Computed values

Sr3Ga3N5 in P-1 / GW (G₀W₀@r2SCAN) / computed smallest direct gap 2.76 eV / renormalisation factor Z at the valence-band maximum 0.76 / Z_CBM 0.81 / computed band-gap energy (incl. SOC) 2.76 eV / computed minimum direct band gap with spin-orbit coupling 2.76 eV
rhombohedral Tl₂InBr₃ in R3̄c / r2SCAN+rVV10 / number of electrons in occupied 4p states per Br atom 5.3 / occupied Br 4p band center relative to the valence band maximum -2.99 eV
hexagonal NdAuIn in P6̄2m / r2SCAN meta-GGA / ΔHf -0.9 eV/atom
MoRu7 in P-6m2 / r2SCAN meta-GGA / Re(ε) at 633 nm 0.45 / imaginary permittivity ε″ at 633 nm 51
monoclinic Rb₂LiBP₂ in C2/m / r2SCAN+rVV10 / ΔHf -0.6 eV/atom
Ag2CoSn3Se8 in R-3m / r2SCAN meta-GGA / EFG Vzz (Sn) -3.89 ×10²¹ V/m² / EFG asymmetry parameter η at the Sn site 0.62
orthorhombic Ca₃Zn₉In₂ in Immm / r2SCAN meta-GGA / absorption cross section per unit volume of a small sphere in water from 400 to 700 nm 14 μm²/μm³ / absorption cross section per unit volume of a small sphere in water from 700 to 1350 nm 3.6 μm²/μm³
monoclinic La₈PtSn₂ in C2/m / r2SCAN meta-GGA / spectral reflectance R(λ) at 450 nm 53 % / spectral reflectance R(λ) at 550 nm 56 % / spectral reflectance R(λ) at 633 nm 58 % / spectral reflectance R(λ) at 650 nm 58 %
hexagonal CaNi₆P₄ in P6̄m2 / r2SCAN meta-GGA / C11 265 GPa / C12 133 GPa / C13 123 GPa / C33 278 GPa / C44 68.5 GPa
monoclinic Tb₅Mn₂O₁₂ in C2/m / r2SCAN+U / dNN(Mn–O) 1.87 Å / dNN(Tb–O) 2.29 Å
rhombohedral KNa₂PuCl₆ in R3 / r2SCAN+rVV10 / energy above the hull (EAH) 50 meV/atom / E_coh 3.77 eV/atom / density 3.21 g cm⁻³ / formation energy per atom including spin-orbit coupling -2.285 eV/atom
Sr4InGe in C2/c / r2SCAN meta-GGA / site-projected magnetic moment of In 0.14 μB
Pd3CuGe2 in Ibam / r2SCAN meta-GGA / dNN(Pd–Ge) 2.43 Å / dNN(Cu–Ge) 2.53 Å
monoclinic Ca₄GaBi in C2/c / r2SCAN meta-GGA / site-projected magnetic moment of Ga 0.03 μB / site-projected magnetic moment of Bi 0.03 μB
monoclinic BaMgMnF₇ in P2₁/c / r2SCAN+U / mean atoms-in-molecules (AIM) basin volume for Ba 23.4 Å³ / mean atoms-in-molecules (AIM) basin volume for Mg 4.5 Å³ / mean atoms-in-molecules (AIM) basin volume for Mn 7.5 Å³ / mean atoms-in-molecules (AIM) basin volume for F 13.6 Å³
monoclinic C₄H₁₂N₂O₁₃Si₆ in C2/c / r2SCAN+rVV10 shifted to the HSE06 gap / photon energy hν at the 1 per micron onset of direct absorption 7.20 eV / computed absorption onset relative to the band gap 0.39 eV / photon energy hν at the 10 per micron onset of direct absorption 9.06 eV / linear absorption coefficient (direct transitions, 589 nm) 0.00 per μm / ideal solar cell efficiency η (thickness L = 0.5 μm, direct absorption) 0.0 %
monoclinic NaIn₂PaBr₈ in P2/m / r2SCAN+rVV10 / average QTAIM charge of Na 0.88 e / average QTAIM charge of In 0.76 e / average QTAIM charge of Pa 2.40 e / average QTAIM charge of Br -0.60 e
lepidocrocite (FeO₂H) in Cmcm / r2SCAN+U / energy above the hull (EAH) 60 meV/atom / density 4.19 g cm⁻³ [expt.: density 4.1 g/cm³ (γ, lepidocrocite)]
Ir4PtGa5 in P4/mmm / r2SCAN meta-GGA / ΔHf -0.5 eV/atom
Ca2Au2In in P4/mbm / r2SCAN meta-GGA / spectral reflectance R(λ) at 450 nm 55 % / spectral reflectance R(λ) at 550 nm 58 % / spectral reflectance R(λ) at 633 nm 61 % / spectral reflectance R(λ) at 650 nm 61 %
CsNpSe2F in P21/m / r2SCAN+rVV10 / separation of the two highest valence bands in the VBM spin channel 0.23 eV
Ca6AsP2Cl3 in C2/m / HSE06 hybrid DFT / computed smallest direct gap 2.41 eV / computed band-gap energy (incl. SOC) 2.12 eV
monoclinic Mn in C2/m / r2SCAN meta-GGA / nearest-neighbour Mn–Mn distance 2.68 Å
monoclinic IrPt₂B₂ in C2/m / r2SCAN meta-GGA / cell volume per atom 12 Å³ per atom